Computed values

crystal  case  functional  remark  result
amorphous In-Zn oxide (In:Zn = 1:3)  O atom (bonded to 2 In and 2 Zn; 3.18 Å from the defect) at interstitial H (charge -1; as a hydroxyl; nearest metals Zn at 2.3 Å, Zn at 2.4 Å, Zn at 2.5 Å, Zn at 2.5 Å and Zn at 2.5 Å)  HSE06 on r²SCAN geometries  such values missed their lab check; a learned potential made the glass; it may ionize in a larger cell; metals trap two of the electrons, and in HSE06 such forms are almost never as stable as charge +1  C_Q (e²qQ/h) of ¹⁷O 2.10 MHz
amorphous In-Zn oxide (In:Zn = 2:1)  O atom (bonded to 2 In and 2 Zn at 2.01 to 2.13 Å), defect-free, quenched sample 6  r²SCAN with semicore states  such values missed their lab check; a learned potential made the glass  C_Q (e²qQ/h) of ¹⁷O -2.26 MHz
amorphous Ga-Zn oxide (Ga:Zn = 1:5)  O atom (bonded to 1 Ga and 2 Zn; 3.84 Å from the defect) at interstitial H (charge -1; as H on metal; nearest metals Zn at 1.7 Å, Zn at 1.8 Å, Zn at 2.8 Å, Zn at 3.3 Å and Zn at 3.4 Å)  r2SCAN  such values missed their lab check; a learned potential made the glass; usually not the lowest form at this charge  C_Q (e²qQ/h) of ¹⁷O 5.14 MHz; η$_Q$ 0.46
non-crystalline In–Ga–Zn oxide with [In]:[Ga]:[Zn] = 1:4:1  O atom (bonded to 3 Ga at 1.84 to 1.90 Å), pristine, quenched model 3  LAK on r²SCAN geometries  such values missed their lab check; a learned potential made the glass; the sign means little, as η is near 1  C_Q (e²qQ/h) of ¹⁷O 4.66 MHz
non-crystalline In–Ga–Zn oxide with [In]:[Ga]:[Zn] = 4:1:1  O atom (bonded to 2 In, 1 Ga and 1 Zn at 1.94 to 2.43 Å), pristine, quenched model 5  LAK on r²SCAN geometries  such values missed their lab check; a learned potential made the glass  C_Q (e²qQ/h) of ¹⁷O -2.31 MHz
non-crystalline In–Ga–Zn oxide with [In]:[Ga]:[Zn] = 3:1:2  O atom (bonded to 3 In and 1 Zn; 2.75 Å from the defect) at an O vacancy holding two H (charge 0; as two H on metals; the missing O was bonded to 4 In; nearest metals In at 2.1 Å, In at 2.2 Å, In at 2.5 Å, In at 2.5 Å and Ga at 3.6 Å)  HSE06 on r²SCAN geometries  such values missed their lab check; a learned potential made the glass  C_Q (e²qQ/h) of ¹⁷O -2.07 MHz
a-In-Zn-O (cation ratio In:Zn = 1:5)  O atom (bonded to 2 In and 1 Zn at 1.94 to 2.17 Å), pristine, quenched model 5  r²SCAN with semicore states  such values missed their lab check; a learned potential made the glass  C_Q (e²qQ/h) of ¹⁷O 3.79 MHz
amorphous In-Ga-Zn oxide (In:Ga:Zn = 2:1:2)  O atom (bonded to 1 In, 1 Ga and 1 Zn; 3.00 Å from the defect) at an O vacancy holding two H (charge +2; as one H on metal and a hydroxyl; the missing O was bonded to 1 In, 1 Ga and 1 Zn; nearest metals Ga at 1.7 Å, In at 2.3 Å, Zn at 2.4 Å, In at 3.3 Å and Zn at 3.4 Å)  r2SCAN  such values missed their lab check; a learned potential made the glass  C_Q (e²qQ/h) of ¹⁷O 3.98 MHz; η$_Q$ 0.30
non-crystalline In–Ga–Zn oxide with [In]:[Ga]:[Zn] = 1:2:1  O atom (bonded to 1 In, 1 Ga and 1 Zn; 2.95 Å from the defect) at interstitial H (charge +1; as a hydroxyl; nearest metals Ga at 2.4 Å, Ga at 2.5 Å, Zn at 2.9 Å, In at 3.1 Å and Ga at 3.2 Å)  HSE06 on r²SCAN geometries  such values missed their lab check; a learned potential made the glass; the sign means little, as η is near 1  C_Q (e²qQ/h) of ¹⁷O 5.52 MHz
a-In-Ga-O (cation ratio In:Ga = 1:2)  O atom (bonded to 2 In and 2 Ga; 2.90 Å from the defect) at an O vacancy (charge 0; the missing O was bonded to 3 Ga; nearest metals Ga at 1.5 Å, Ga at 1.5 Å, Ga at 2.4 Å, Ga at 3.0 Å and Ga at 3.0 Å)  r2SCAN  such values missed their lab check; a learned potential made the glass  C_Q (e²qQ/h) of ¹⁷O 0.98 MHz; η$_Q$ 0.30
amorphous In-Ga oxide (In:Ga = 2:1)  O atom (bonded to 3 In and 1 Ga at 1.90 to 2.32 Å), defect-free, quenched sample 3  LAK on r²SCAN geometries  such values missed their lab check; a learned potential made the glass; the sign means little, as η is near 1  C_Q (e²qQ/h) of ¹⁷O -1.84 MHz
amorphous In-Ga-Zn oxide (In:Ga:Zn = 2:1:3)  O atom (bonded to 2 In and 2 Zn; 3.29 Å from the defect) at interstitial H (charge +1; as a hydroxyl; nearest metals In at 2.5 Å, In at 2.7 Å, In at 2.8 Å, Zn at 2.9 Å and Zn at 3.1 Å)  HSE06 on r²SCAN geometries  such values missed their lab check; a learned potential made the glass  C_Q (e²qQ/h) of ¹⁷O -3.10 MHz